{"formula": "adsorbate-free Ir (111) facet", "case": "P atom (bonded to 3 Cl, and to Ir of the surface) of intact adsorbed PCl3, θ = 0.98 nm⁻²", "xc": "r2SCAN on r2SCAN+rVV10 geometries", "remark": "at best metastable, as a reacted form is lower", "Q_Bader of P (ground state) [e]": 1.77, "QTAIM charge of P in the presence of the core hole, including the hole's charge [e]": 0.74, "extra electrons in the adsorbate's Bader volumes with the core hole relative to the ground state (overestimate of charge transfer)": 1.07}
{"formula": "amorphous In-Ga-Zn-O (In:Ga:Zn = 4:1:1)", "case": "O atom (neighbours Ga at 1.95 Å (which has 5 O), In at 2.14 Å (5 O), In at 2.16 Å (6 O), In at 2.20 Å (6 O)), defect-free, melt-quenched sample 5, broadened by 1 eV, energy scale aligned to the experimental peak of ZnO", "xc": "r2SCAN with half a core hole", "remark": "such values missed their lab check; a learned potential made the glass", "O K-edge XANES onset energy at σ = 0.25 Mb [eV]": 532.09, "normalized first moment of the O K-edge XAS spectrum over 528–548 eV [eV]": 538.91, "E_peak (O K-edge XAS, peak 1 of 3) [eV]": 533.8, "O K-edge photoabsorption peak location (no. 2 of 3) [eV]": 535.3, "O K-edge XANES peak position (peak 3 of 3) [eV]": 540.5}
{"formula": "InGaZnO4 (indium gallium zinc oxide)", "sg": "P2/m", "case": "Li_Zn–N_O pair, ordered-cation cell, O site, neighbours 2 Ga + 2 Zn, d_avg = 2.03 Å, M = 2 μB (q = +2), M = 1 μB (q = +1), metastable at q = +1", "xc": "DFT-HSE06", "remark": "one charge is never the lowest (negative U); from an extrapolated curve; such barriers missed their lab check, and real ones can be far lower", "classical electron-capture energy barrier from the crossing of the configuration-coordinate curves, initial charge +2 [eV]": 0.02}
{"formula": "Co diffusion along the coincidence interface of Ru(0001) with β-Si3N4(0001)", "case": "matched at 25:3 surface cells, rotated by 30°, Si3N4 strained by 2.6% and 2.6%", "xc": "DFT-PBEsol", "remark": "the same calculation in r2SCAN missed its lab check; an idealized interface", "substitutional cobalt energy relative to the most stable cobalt state there [eV]": 0.00, "relative energy of the substitutional Co–vacancy pair on Ru sites, referenced to the most stable Co state there [eV]": 1.21, "energy difference between the Co interstitial or interstitialcy and the most stable state of Co there [eV]": 1.60}